DFT results

Compound, Case, Method, Remark, Result
the gas-phase dissociative ionization e⁻ + GaF3(CO) → GaF2(CO)⁺ + F + 2 e⁻, -, r²SCAN-D4//ωB97X-D3(BJ), not checked against measurements, thermochemical threshold energy at 0 K 13.54 eV
gas-phase dissociative electron attachment e⁻ + ZnMe(OAc) → ZnMe⁻ + OAc, -, r²SCAN-D4//ωB97X-D3(BJ), not checked against measurements, thermochemical threshold energy at 0 K 3.47 eV
"V_O near the a-SiO₂/a-InGaZnO₄ interface, model 2", "1.3 Å into the amorphous InGaZnO4 from interface 2, total charge +1, reaction: H in the O vacancy → the vacancy + H on a nearby anion", HISS, one path at one site in one model; not checked against measurements, forward barrier 1.15 eV
adlayer of dmap on Al/Ni-terminated NiAl(110), "0.94 nm² cell, dmap: 1-dimethylamino-2-propoxide", rev-vdW-DF2, -, work function (1.1 per nm²) 3.23 eV; mean Bader charge per adsorbate (1.1 per nm²) -0.97 e; work function (2.1 per nm²) 2.98 eV; mean Bader charge per adsorbate (2.1 per nm²) -0.91 e; work function (3.2 per nm²) 3.23 eV; mean Bader charge per adsorbate (3.2 per nm²) -0.88 e
wurtzite GaN with Sc on 25% of the cation sites, "stress-free, one quasi-random Ga36Sc12N48 cell, single domain", LDA, not checked against measurements, "piezoelectric constant e33 1.58 C/m²; piezoelectric constant e31 -0.56 C/m²; piezoelectric constant e15 -0.29 C/m²; piezoelectric constant e31,f of a clamped film -1.29 C/m²"
H-terminated Ge(110) (one H per surface Ge atom), "etch step (*Ge)(*GeH)2GeH + HF(g) + HF(g) → (*Ge)(*GeH)2GeF + HF(g) + H2(g) (HF replacing H, with a second HF as the proton's relay), 1.36 nm² cell", rev-vdW-DF2//r²SCAN+rVV10, r2SCAN+rVV10 missed its lab check on barriers, activation barrier (from the adsorbed state) 1.07 eV; transition-state energy (relative to the separated reactants) 0.59 eV; reverse barrier (from the adsorbed products) 1.51 eV
elementary step SiH₃Cl* → SiH₃* + Cl* over the silicon-terminated (021) facet of C49-phase TiSi₂ (axis convention a < c < b), -, harmonic transition-state theory on RPBE//rev-vdW-DF2, "further bonds break past the saddle; the reactant is unbound in this method, so this means little", log10 of the forward rate constant in s⁻¹ (200 °C) 10.7; log10 of the forward rate constant in s⁻¹ (300 °C) 10.9; log10 of the forward rate constant in s⁻¹ (400 °C) 11.1
amorphous 2:1:1 indium-gallium-zinc oxide, "Ga atom (bonded to 5 O; 3.91 Å from the defect) at an O vacancy holding one H (charge +1; as H on metal; the missing O was bonded to 4 In; nearest metals In at 2.0 Å, In at 2.3 Å, In at 2.5 Å, In at 2.7 Å and In at 3.6 Å)", r2SCAN, such values missed their lab check; a learned potential made the glass, quadrupole coupling C_Q of ⁷¹Ga 9.7 MHz; field-gradient asymmetry η 0.56
the gas-phase dissociation AsCl2(OEt)⁻ → AsCl2⁻ + OEt, -, ωB97M-V//ωB97X-D3(BJ), not checked against measurements; a ground state's spin is unsure; a structure keeps a stray imaginary mode, dissociation energy at 0 K 2.71 eV
gaseous BF2(NH2), name: aminodifluoroborane, ωB97M-V//ωB97X-D3(BJ), -, N 2p share of the orbital emptied by vertical ionization 85 %; F 2p share of the orbital emptied by vertical ionization 9 %; B 2p share of the orbital emptied by vertical ionization 5 %; root-mean-square radius of the orbital emptied by vertical ionization 1.2 Å
wurtzite AlN with Sr on 8.33% of the cation sites and Sn on 8.33% of the cation sites, "stress-free, one quasi-random Al40Sr4Sn4N48 cell", HSE06, this method missed its lab check, computed band gap (counting any defect levels) 3.12 eV
dissociation of adsorbed BBB into adsorbed B2 and B on Rh(111), -, harmonic transition-state theory on rev-vdW-DF2, this method missed its lab check on barriers, "log10 of the forward rate constant in s⁻¹ (200 °C) 6.7; log10 of the forward rate constant in s⁻¹ (300 °C) 7.8; log10 of the forward rate constant in s⁻¹ (400 °C) 8.6; log10 of the backward rate constant in s⁻¹ (300 °C, per site at unit coverages) 8.4"